Simulation summary

crystal & symmetry & system & theory & work function [eV] \\
\hline
trigonal SrIr2P2(0001) & P3_221, #154 & Ir termination above P & DFT (r2SCAN) & 4.15 \\
tetragonal DyNi2Ge2(101) & I4/mmm, #139 & Dy termination above Ni & DFT (r2SCAN) & 2.61 \\